Computed values

[r2SCAN+rVV10] Ag2ZnGeTe3S (Cm): formation energy per atom = -0.21 eV/atom
[r2SCAN+rVV10] CaC2 (I4/mmm): formation energy per atom = -0.14 eV/atom; vs observed: formation enthalpy = -59.8 kJ/mol (C11, 298 K)
[DFT (r2SCAN)] GdV2O4 (Pnma): formation energy per atom = -2.93 eV/atom
[hybrid DFT (HSE06)] Rb2SiP2 (Ibam): formation energy per atom = -0.53 eV/atom
[DFT (r2SCAN)] Cu8Ge3 (C2/m): formation energy per atom = 0.06 eV/atom
[DFT (r2SCAN)] ordered Ga0.25Al0.75P (P-43m): formation energy per atom = -0.69 eV/atom
[r2SCAN+rVV10] NaAsS2 (R-3): formation energy per atom = -0.69 eV/atom
[r2SCAN+U] CaCu3V4O12 (R-3): formation energy per atom = -2.11 eV/atom